crystal; symmetry; method; remark; net moment [μB/atom]
Hf2ReIr; Amm2; r2SCAN; -; 0.00
LaCu3; P21/m; r2SCAN+rVV10; -; 0.00
Na2BaCu2Mo3O12; I41/acd; r2SCAN; -; 0.00
Co8Ir15Zn9; P3m1; r2SCAN; -; 0.66
InAl3Sb4; I-42m; HSE06+D3; -; 0.00
KTaMoO6; P2; HSE06; -; 0.00
KLa3TeSe2; P4/nmm; r2SCAN+rVV10; -; 0.00
CaHfTa2O8; C2/c; HSE06; -; 0.00
Ti6ReOs4Bi; P4/nmm; r2SCAN; -; 0.00
aluminum arsenide (AlAs); P42/mnm; r2SCAN+rVV10; -; 0.00
Ca5ScS6; P-3m1; r2SCAN; -; 0.00
Sc3Pd4Sn; Im-3m; r2SCAN; -; 0.00
Li2TaNbO4; P-6m2; r2SCAN; -; 0.00
Mg2SI2; P-3c1; r2SCAN+rVV10; -; 0.00
Al2TiV3O8; R-3m; r2SCAN; the magnetic order is undecided; 0.11
YMnFeO4; Pnma; r2SCAN; -; 0.00
Ni3Cu3Ge2Si; P-62m; r2SCAN; -; 0.00
scandium pyrogermanate (Sc2Ge2O7); I-42d; r2SCAN; -; 0.00
Ti20PtCu16P24Te8; P-3m1; r2SCAN; -; 0.00
Cs3Al2H3F6; P63/mmc; r2SCAN+rVV10; -; 0.00
HfWC2; P63/mmc; r2SCAN; -; 0.00
Hf3Ti3C2N3; Cm; PBEsol; -; 0.00
RbHf6Ti9C12O6; P-31m; r2SCAN; -; 0.00
CdSeS; Pmn21; r2SCAN; -; 0.00